We ran r2SCAN meta-GGA on the AlLu₃(112̄1) surface (P6₃/mmc) and found that its vacuum work function is 3.2 eV. When the Ru₄U₂Y₃(203̄) surface (C2/m) is calculated with r2SCAN meta-GGA, the vacuum work function is 3.3 eV.